Q: What does r2SCAN on r2SCAN+rVV10 geometries give for a surface Hf atom (bonded to 6 O, and to Cl of the adsorbate; 1.3 Å below the adsorbate-free surface's top heavy atom) beside reacted SiMe2Cl2 (split into C2H6ClSi (on O) and Cl (on Hf)) on OH-terminated amorphous HfO₂ (6.7 OH nm⁻²) (θ = 0.84 nm⁻²) (remark: one small patch, and a learned potential made the glass; other products may be lower)?
A: The Bader charge of Hf (ground state) is 2.66 e and the Bader charge of Hf (with the core hole, counting its charge) is 2.78 e.